First-principles data

## orthorhombic Ag₈CuNi (space group Cmmm)
r2SCAN results
density of states within about 0.4 eV of the Fermi level: 0.347 states/eV per atom
shear modulus (Hill average): 35.43 GPa
Young's modulus (Hill average): 96.33 GPa
highest zone-centre vibration of the computed cell: 200.4 cm⁻¹
energy of mixing from Ag4Cu and Ag4Ni in the I4/mmm structure: -4.730 meV/atom
Poisson's ratio (Hill average): 0.360